[HSE06 ΔSCF on r²SCAN geometries] non-crystalline In–Ga–Zn oxide with [In]:[Ga]:[Zn] = 3:2:1, O atom (neighbours Ga at 1.88 Å (which has 4 O), Ga at 1.93 Å (4 O), In at 2.13 Å (6 O); 1.45 Å from the defect) at an O vacancy (charge +2; the missing O was bonded to 1 In and 2 Ga; nearest metals Ga at 1.7 Å, In at 2.3 Å, Ga at 2.9 Å, Ga at 3.0 Å and In at 3.5 Å) (remark: not checked against measurements; a learned potential made the glass; without the cell's charged background, about 0.2 eV higher per unit of positive charge): O 1s chemical shift in binding energy, referenced to the average of all O sites in the defect-free film = 0.75 eV
[r²SCAN ΔSCF] amorphous ternary oxide containing indium and zinc in a mole ratio of 5 to 1, O atom (of a hydroxyl; neighbours Zn at 1.91 Å (which has 3 O), Zn at 1.96 Å (4 O); H at 1.000 Å; 1.0 Å from the defect) at interstitial H (charge -1; as a hydroxyl; nearest metals Zn at 2.4 Å, Zn at 2.4 Å, Zn at 2.5 Å, In at 2.5 Å and In at 3.1 Å) (remark: a learned potential made the glass; metals trap two of the electrons, and in HSE06 such forms are almost never as stable as charge +1; includes a lasting rearrangement of the glass; without the cell's charged background, about 0.2 eV higher per unit of positive charge): O 1s chemical shift in binding energy, referenced to the average of all O sites in the defect-free film = 0.67 eV
[PBEsol ΔSCF on HSE06 geometries] Al0.25Ga0.75N capped with SiO2 on its polar surfaces, O atom (bonded to 1 Si at 1.58 Å and 1 Ga at 1.80 Å with an angle of 124°; 3.1 Å from the defect's centre; 1.4 Å into the amorphous SiO2 from the interface at the N face (000-1) of Al0.25Ga0.75N) at an N dangling bond (backed by two Ga and one Al) with O in place of the N (charge 0; 1.1 Å into the Al0.25Ga0.75N from the interface at the N face (000-1) of Al0.25Ga0.75N) in a stack (remark: atoms' shifts narrowly missed their lab check; one small model of the interface): O 1s binding energy shift with respect to the same atom without the defect = -0.11 eV, O 1s chemical shift due to initial-state effects, relative to the same atom in the defect-free system = -0.15 eV, final-state relaxation contribution to the O 1s BE shift vs. the same atom with no defect = 0.04 eV
[HSE06 ΔSCF on r²SCAN geometries] amorphous ternary oxide containing indium and gallium in a mole ratio of 3 to 1, O atom (neighbours In at 2.10 Å (which has 5 O), In at 2.13 Å (4 O), In at 2.19 Å (6 O), In at 2.27 Å (7 O); 2.68 Å from the defect) at an O vacancy holding one H (charge +1; as H on metal; the missing O was bonded to 4 In; nearest metals In at 1.9 Å, In at 2.3 Å, In at 2.6 Å, In at 2.8 Å and In at 3.3 Å) (remark: not checked against measurements; a learned potential made the glass; without the cell's charged background, about 0.2 eV higher per unit of positive charge): O 1s chemical shift in binding energy, referenced to the average of all O sites in the defect-free film = 0.54 eV
[LAK ΔSCF on r²SCAN geometries] amorphous ternary oxide containing indium and gallium in a mole ratio of 1 to 5, O atom (neighbours Ga at 1.78 Å (which has 4 O), Ga at 1.85 Å (5 O), Ga at 2.03 Å (5 O)), quenched structure 3, no defects (remark: not checked against measurements; a learned potential made the glass): O 1s chemical shift in binding energy, referenced to the average of all O sites in the defect-free film = 0.20 eV
[LAK ΔSCF on r²SCAN geometries] non-crystalline In–Ga–Zn oxide with [In]:[Ga]:[Zn] = 2:3:1, O atom (of a hydroxyl; neighbours In at 2.23 Å (which has 4 O), In at 2.28 Å (6 O), In at 2.40 Å (6 O); H at 0.978 Å; 0.98 Å from the defect) at an O vacancy holding two H (charge +2; as one H on metal and a hydroxyl; the missing O was bonded to 2 In and 1 Ga; nearest metals Ga at 1.8 Å, In at 2.1 Å, In at 2.5 Å, Ga at 2.9 Å and Zn at 3.1 Å) (remark: a learned potential made the glass; without the cell's charged background, about 0.2 eV higher per unit of positive charge): O 1s chemical shift in binding energy, referenced to the average of all O sites in the defect-free film = 1.58 eV
[LAK ΔSCF on r²SCAN geometries] amorphous ternary oxide containing gallium and zinc in a mole ratio of 1 to 2, O atom (of a hydroxyl; neighbours Ga at 1.87 Å (which has 4 O), Zn at 2.08 Å (4 O), Zn at 2.20 Å (4 O); H at 0.974 Å; 0.97 Å from the defect) at interstitial H (charge +1; as a hydroxyl; nearest metals Zn at 2.5 Å, Ga at 2.5 Å, Zn at 2.6 Å, Zn at 2.9 Å and Zn at 3.1 Å) (remark: a learned potential made the glass; without the cell's charged background, about 0.2 eV higher per unit of positive charge): O 1s chemical shift in binding energy, referenced to the average of all O sites in the defect-free film = 1.93 eV
[HSE06 ΔSCF on r²SCAN geometries] amorphous Ga-Zn oxide (Ga:Zn = 5:1), O atom (neighbours Ga at 1.86 Å (which has 3 O), Ga at 1.91 Å (5 O), Ga at 1.96 Å (5 O); 2.92 Å from the defect) at interstitial H (charge -1; as H on metal; nearest metals Ga at 1.5 Å, Ga at 2.5 Å, Ga at 2.8 Å, Ga at 2.9 Å and Ga at 2.9 Å) (remark: not checked against measurements; a learned potential made the glass; usually not the lowest form at this charge; includes a lasting rearrangement of the glass; without the cell's charged background, about 0.2 eV higher per unit of positive charge): O 1s chemical shift in binding energy, referenced to the average of all O sites in the defect-free film = -0.60 eV
[LAK ΔSCF on r²SCAN geometries] amorphous ternary oxide containing indium and gallium in a mole ratio of 1 to 1, O atom (of a hydroxyl; neighbours In at 2.11 Å (which has 5 O), In at 2.12 Å (6 O); H at 0.973 Å; 0.97 Å from the defect) at interstitial H (charge +1; as a hydroxyl; nearest metals In at 2.7 Å, In at 2.7 Å, In at 2.8 Å, Ga at 3.0 Å and Ga at 3.4 Å) (remark: a learned potential made the glass; without the cell's charged background, about 0.2 eV higher per unit of positive charge): O 1s chemical shift in binding energy, referenced to the average of all O sites in the defect-free film = 1.28 eV
[CCSD(T) with a fixed core hole on r²SCAN+rVV10 geometries] gaseous nitrosyl fluoride (FNO), O atom (bonded to N), isolated, in vacuum (remark: less sure, as its T1 diagnostic is high): O 1s core-level shift with respect to O bound to 2 H atoms in gaseous H2O = 4.02 eV
[HSE06 ΔSCF on r²SCAN geometries] amorphous ternary oxide containing indium and gallium in a mole ratio of 1 to 2, O atom (of those within 4 Å) whose 1s level changes most at an O vacancy (charge +2) (remark: not checked against measurements; a learned potential made the glass; without the cell's charged background, about 0.2 eV higher per unit of positive charge; some sites include a lasting rearrangement of the glass): ΔEB(O 1s) averaged over the 16 sites with a first coordination shell of 1 In and 2 Ga, measured from the mean O value in the film without defects = 0.35 eV
[HSE06 ΔSCF on r²SCAN geometries] beta-Ga2O3 [C2/m, no. 12], Sn–Zn defect pair (Sn(Ga)–Zn(Ga)), charge 0, on the Ga site with 6 O at 1.94 to 2.07 Å, atom: O with 1 Ga at 1.83 Å, 1 Sn at 1.99 Å and 1 Zn at 2.06 Å, 2.0 Å from the defect (remark: such values missed their lab check): oxygen 1s core-electron binding energy minus its value at the same site in the defect-free lattice = -0.04 eV, O 1s core-level shift with respect to the site-averaged pristine bulk value = -0.27 eV
[r²SCAN ΔSCF] amorphous ternary oxide containing gallium and zinc in a mole ratio of 2 to 1, O atom (of a hydroxyl; neighbours Zn at 1.89 Å (which has 4 O), Zn at 1.89 Å (4 O); H at 0.992 Å; 0.99 Å from the defect) at interstitial H (charge +1; as a hydroxyl; nearest metals Zn at 2.3 Å, Ga at 2.4 Å, Zn at 2.5 Å, Ga at 2.7 Å and Ga at 3.2 Å) (remark: a learned potential made the glass; includes a lasting rearrangement of the glass; without the cell's charged background, about 0.2 eV higher per unit of positive charge): O 1s chemical shift in binding energy, referenced to the average of all O sites in the defect-free film = 0.71 eV
[r²SCAN ΔSCF on r²SCAN+rVV10 geometries] bare W(110), O atom (bonded to C and Si, and to 2 W of the surface) of intact adsorbed Si(OEt)4, coverage 0.88 per nm² (remark: not checked against measurements; partly dissociated, with a bond stretched by over 18%; at best metastable, as a reacted form is lower): core-level O 1s binding-energy shift (relative to O bonded to C and Si in gaseous Si(OEt)4, after adding the adsorbate-free surface's work function) = -0.44 eV, initial-state part of the O 1s shift (relative to O bonded to C and Si in gaseous Si(OEt)4, after adding the adsorbate-free surface's work function) = 2.88 eV, final-state (screening) part of the O 1s shift (relative to O bonded to C and Si in gaseous Si(OEt)4, after adding the adsorbate-free surface's work function) = -3.32 eV
[PBEsol ΔSCF on r²SCAN+rVV10 geometries] hydroxylated monoclinic HfO2(-111), with 2.3 terminal OH and 2.3 bridging OH per nm², O atom (in C7H12NOZr; bonded to H and Zr, and to Hf of the surface) of the adsorbed product of the step O-Zr(C5H5)(NMe2)2* + H2O → O-Zr(C5H5)(NMe2)(OH)* + HNMe2 (earlier: ZrCp(NMe2)3 binds at O-H and loses NMe2 as HNMe2), coverage 0.76 per nm² (remark: not checked against measurements; the product may have lower forms): O 1s core-level shift with respect to O bound to 2 H atoms in gaseous H2O = -2.72 eV
[PBEsol ΔSCF on HSE06+D3(BJ) geometries] amorphous HfO2 on single-layer MoS2, O atom (bonded to 3 Hf at 1.98 to 2.20 Å; 2.4 Å from the defect's centre; 2.6 Å into the amorphous HfO2 from the interface) at an O dangling bond (backed by three Hf) (charge -1; 1.5 Å into the amorphous HfO2 from the interface) in a stack (remark: atoms' shifts narrowly missed their lab check; one small model of the interface): O 1s binding energy shift with respect to the same atom without the defect = -0.17 eV, O 1s chemical shift due to initial-state effects, relative to the same atom in the defect-free system = -0.20 eV, final-state relaxation contribution to the O 1s BE shift vs. the same atom with no defect = 0.03 eV
[HSE06 ΔSCF] Al2O3 (amorphous) on In2O3(001) (bixbyite), O atom (bonded to 1 H at 0.98 Å and 3 In at 2.27 to 2.30 Å; bonded to the added H; 2.8 Å into the bixbyite In2O3 from the interface) at Hf on In's site with added H (charge +2; 3.6 Å into the bixbyite In2O3 from the interface) in a stack (remark: atoms' shifts narrowly missed their lab check; one small model of the interface): O 1s binding energy shift with respect to the same atom without the defect = 2.53 eV
[HSE06 ΔSCF] 1.5% biaxially compressed SiO2/Si(001), O atom (bonded to 2 Si at 1.60 to 1.71 Å with an angle of 140°; 3.0 Å from the defect's centre; 1.8 Å into the amorphous SiO2 from the interface) at interstitial O (charge -1; spin moment 1 μB; 4.1 Å into the amorphous SiO2 from the interface) in a stack (remark: atoms' shifts narrowly missed their lab check; one small model of the interface; the mean of any spin-split line; includes a wider rearrangement of the stack; atoms move off their sites; a lower structure may be missing; not converged with the cell's size): O 1s binding energy shift with respect to the same atom without the defect = -1.79 eV
[PBEsol ΔSCF on HSE06 geometries] amorphous SiO2/amorphous InGaZnO4 heterostructure, O atom (bonded to 1 H at 1.01 Å, 2 In at 2.12 to 2.19 Å and 1 W at 2.37 Å; bonded to the added H and W; 6.0 Å into the amorphous InGaZnO4 from the other interface) at W on Ga's site with added H (charge +3; spin moment 1 μB; 6.8 Å into the amorphous InGaZnO4 from the interface) in a stack (remark: atoms' shifts narrowly missed their lab check; one small model of the interface; the mean of any spin-split line; includes a wider rearrangement of the stack; an unsure alignment): O 1s binding energy shift with respect to the same atom without the defect = 2.14 eV
[HSE06 ΔSCF] amorphous Al2O3 on amorphous SiO2, O atom (bonded to 3 Al at 1.77 to 1.82 Å; 2.2 Å from the defect's centre; 2.8 Å into the amorphous Al2O3 from the interface) at an O vacancy (charge 0; 2.6 Å into the amorphous Al2O3 from the interface) in a stack (remark: atoms' shifts narrowly missed their lab check; one small model of the interface): O 1s binding energy shift relative to the average inside the defect-free amorphous Al2O3 = 0.60 eV
[PBEsol ΔSCF on HSE06 geometries] amorphous HfO2/amorphous In2O3 heterostructure, O atom (bonded to 4 In at 2.08 to 2.21 Å; 2.0 Å from the defect's centre; 3.8 Å into the amorphous In2O3 from the interface) at an O vacancy (charge +2; 2.6 Å into the amorphous In2O3 from the interface) in a stack (remark: atoms' shifts narrowly missed their lab check; one small model of the interface; includes a wider rearrangement of the stack): O 1s binding energy shift with respect to the same atom without the defect = 0.80 eV, O 1s chemical shift due to initial-state effects, relative to the same atom in the defect-free system = 0.76 eV, final-state relaxation contribution to the O 1s BE shift vs. the same atom with no defect = 0.04 eV
[HSE06 ΔSCF] amorphous Al2O3 on amorphous InGaZn4O7, O atom (bonded to 3 Al at 1.78 to 1.85 Å; 5.7 Å from the defect's centre; 2.4 Å into the amorphous Al2O3 from the interface) at interstitial O (charge -2; 0.3 Å into the amorphous Al2O3 from the interface) in a stack (remark: atoms' shifts narrowly missed their lab check; one small model of the interface; includes a wider rearrangement of the stack; atoms move off their sites): O 1s binding energy shift with respect to the same atom without the defect = -0.39 eV
[HSE06 ΔSCF] amorphous Al2O3/amorphous InGaZnO4 heterostructure, O atom (bonded to 1 Fe at 1.81 Å, 1 Al at 1.88 Å and 1 Ga at 2.08 Å; bonded to the added Fe; 0.7 Å into the amorphous InGaZnO4 from the interface) at Fe on Ga's site with added H (charge +1; spin moment 5 μB; 1.6 Å into the amorphous InGaZnO4 from the interface) in a stack (remark: atoms' shifts narrowly missed their lab check; one small model of the interface; the mean of any spin-split line): O 1s binding energy shift with respect to the same atom without the defect = 0.15 eV
[r²SCAN ΔSCF] amorphous ternary oxide containing gallium and zinc in a mole ratio of 1 to 1, O atom (of a hydroxyl; neighbours Ga at 1.86 Å (which has 4 O), Zn at 1.95 Å (4 O); H at 0.973 Å; 0.97 Å from the defect) at interstitial H (charge +1; as a hydroxyl; nearest metals Ga at 2.4 Å, Zn at 2.6 Å, Zn at 2.9 Å, Ga at 3.2 Å and Zn at 3.2 Å) (remark: a learned potential made the glass; includes a lasting rearrangement of the glass; without the cell's charged background, about 0.2 eV higher per unit of positive charge): O 1s chemical shift in binding energy, referenced to the average of all O sites in the defect-free film = 1.78 eV
[LAK ΔSCF on r²SCAN geometries] non-crystalline In–Ga–Zn oxide with [In]:[Ga]:[Zn] = 2:1:3, O atom (neighbours In at 2.16 Å (which has 6 O), In at 2.17 Å (6 O), In at 2.19 Å (5 O), In at 2.20 Å (5 O); 2.98 Å from the defect) at an O vacancy (charge +2; the missing O was bonded to 2 In and 2 Zn; nearest metals In at 2.3 Å, In at 2.6 Å, Zn at 2.7 Å, Zn at 3.0 Å and Zn at 3.1 Å) (remark: not checked against measurements; a learned potential made the glass; without the cell's charged background, about 0.2 eV higher per unit of positive charge): O 1s chemical shift in binding energy, referenced to the average of all O sites in the defect-free film = 0.49 eV
[HSE06 ΔSCF on r²SCAN+rVV10 geometries] pristine (10-10)-oriented slab of wurtzite-phase ZnO, O atom (in C3H7O; bonded to C, and to 2 Zn of the surface) of the adsorbed product of the step Ti(OiPr)4 → Ti(OiPr)3* + OiPr*, adsorbate coverage of 0.75 per nm² (remark: not checked against measurements; the product may have lower forms): core-level O 1s binding-energy shift relative to O bonded to C and Ti in gaseous Ti(OiPr)4 = -0.73 eV
[PBEsol ΔSCF on r²SCAN+rVV10 geometries] NH2/NH-terminated β-Si3N4(0001) with 6.0 NH2 nm⁻² and 6.0 NH nm⁻², O atom (in a molecule with no bond to the surface; bonded to C; accepting an H bond from N) of intact adsorbed EtCOOH, adsorbate coverage of 0.67 per nm² (remark: not checked against measurements): O 1s chemical shift referenced to O bonded to C in gas-phase EtCOOH = -2.41 eV
[LAK ΔSCF on r²SCAN geometries] non-crystalline In–Ga–Zn oxide with [In]:[Ga]:[Zn] = 1:4:1, O atom (neighbours Ga at 1.88 Å (which has 4 O), Ga at 1.95 Å (5 O), Ga at 1.95 Å (4 O); 3.85 Å from the defect) at an O vacancy (charge 0; the missing O was bonded to 2 Ga and 1 Zn; nearest metals Ga at 1.5 Å, Ga at 1.6 Å, Zn at 2.7 Å, Ga at 3.0 Å and Ga at 3.5 Å) (remark: not checked against measurements; a learned potential made the glass): O 1s chemical shift in binding energy, referenced to the average of all O sites in the defect-free film = 0.88 eV
[LAK ΔSCF on r²SCAN geometries] amorphous ternary oxide containing indium and gallium in a mole ratio of 2 to 1, O atom (of a hydroxyl; neighbours In at 2.15 Å (which has 5 O), In at 2.38 Å (4 O); H at 0.968 Å; 0.97 Å from the defect) at interstitial H (charge -1; as a hydroxyl; nearest metals In at 2.8 Å, In at 2.8 Å, In at 3.0 Å, In at 3.0 Å and In at 3.2 Å) (remark: a learned potential made the glass; metals trap two of the electrons, and in HSE06 such forms are almost never as stable as charge +1; includes a lasting rearrangement of the glass; without the cell's charged background, about 0.2 eV higher per unit of positive charge): O 1s chemical shift in binding energy, referenced to the average of all O sites in the defect-free film = 0.65 eV
[PBEsol ΔSCF on r²SCAN+rVV10 geometries] bare diamond(100), with symmetric dimers (2×1), O atom (bonded to C, and to C of the surface; accepting an H bond from O) of intact adsorbed acetylacetone (enol), coverage 0.99 per nm² (remark: not checked against measurements; at best metastable, as a reacted form is lower): O 1s XPS chemical shift from O bound to C in gas-phase acetylacetone (Hacac) = 0.77 eV
[r²SCAN ΔSCF] amorphous ternary oxide containing gallium and zinc in a mole ratio of 1 to 5, O atom (neighbours Zn at 1.98 Å (which has 4 O), Zn at 2.00 Å (4 O), Zn at 2.03 Å (4 O), Zn at 2.04 Å (4 O)), quenched structure 4, no defects (remark: not checked against measurements; a learned potential made the glass): O 1s chemical shift in binding energy, referenced to the average of all O sites in the defect-free film = 0.17 eV
[PBEsol ΔSCF on HSE06+D3(BJ) geometries] amorphous HfO2 on monolayer WSe2, O atom (bonded to 3 Hf at 1.98 to 2.15 Å; 5.1 Å from the defect's centre; 3.3 Å into the amorphous HfO2 from the interface) at a Se vacancy with added 2 F (charge 0; 1.3 Å into the monolayer WSe2 from the interface) in a stack (remark: atoms' shifts narrowly missed their lab check; one small model of the interface): O 1s binding energy shift relative to the average inside the defect-free amorphous HfO2 = -0.04 eV, O 1s binding energy shift due to initial-state effects, relative to the line averaged over the interior of the amorphous HfO2 before the defect is introduced = -0.11 eV, core-hole relaxation contribution to the O 1s chemical shift vs. the defect-free a-HfO2 interior average = 0.07 eV